| Formula | Space group | Theory | ε_1 at 633 nm | ε″(633 nm) |
|---|---|---|---|---|
| FeZn | Pmma | DFT (r2SCAN) | 3.2 | 26 |
| La4CoZn | F-43m | DFT (r2SCAN) | -11 | 25 |
| Ca8CuN2 | C2/m | DFT (r2SCAN) | -1.2 | 5.0 |
| BaAg2 | P6/mmm | DFT (r2SCAN) | -7.7 | 12 |
| La6Co2Rh | P-31m | r2SCAN+rVV10 | -0.92 | 17 |
| Y2C electride | R-3m | r2SCAN+rVV10 | 3.4 | 11 |
| PdAg3Zn4 | Pmna | DFT (r2SCAN) | -14 | 11 |
| NpNi2Si2 | I4/mmm | DFT (r2SCAN) | 1.9 | 14 |